Calculated properties

monoclinic HfO2 (P21/c), Nb on Hf's site next to a vacancy of O, on the O site with 4 Hf neighbours at a mean 2.20 Å, net spin 1 μB at charge -2 and 2 μB at charge -3, in a metastable form at charge -3; r2SCAN meta-GGA (remark: one charge would lose its carrier to a band); mass-weighted displacement ΔQ between the charge states (-2/-3) 2.38 amu^½ Å; largest displacement of an atom between the charge states (-2/-3) 0.17 Å
4H-SiC, molybdenum in an interstitial position, total magnetization (μB): 1 for q = +1, 0 for q = 0; HSE06 hybrid DFT; mass-weighted displacement ΔQ between the charge states (+1/0) 1.10 amu^½ Å; largest displacement of an atom between the charge states (+1/0) 0.08 Å
beta-Si$_3$N$_4$ (P6$_3$/m, hexagonal), cadmium substitutional on silicon, total magnetization (μB): 1 for q = -1, 0 for q = -2; DD-r2SCAN; mass-weighted displacement ΔQ between the charge states (-1/-2) 1.38 amu^½ Å; largest displacement of an atom between the charge states (-1/-2) 0.10 Å
alpha-quartz SiO$_2$ (P3$_2$21, trigonal), defect pair of a missing oxygen atom and a missing silicon atom, total magnetic moment 0 μB for q = +2 and 1 μB for q = +1, metastable configuration at q = +1; r2SCAN meta-GGA (remark: one charge is never the lowest (negative U); an unsure charge correction); mass-weighted displacement ΔQ between the charge states (+2/+1) 3.51 amu^½ Å; largest displacement of an atom between the charge states (+2/+1) 0.49 Å
diamond cubic Si, substitutional indium dopant, total magnetization (μB): 1 for q = 0, 0 for q = -1; HSE06 hybrid DFT (remark: depends on the cell's size); mass-weighted displacement ΔQ between the charge states (0/-1) 0.72 amu^½ Å; largest displacement of an atom between the charge states (0/-1) 0.04 Å
hexagonal GaN, zinc substitutional on gallium, total magnetization (μB): 1 for q = 0, 0 for q = -1; r2SCAN meta-GGA (remark: depends on the cell's size); mass-weighted displacement ΔQ between the charge states (0/-1) 0.46 amu^½ Å; largest displacement of an atom between the charge states (0/-1) 0.02 Å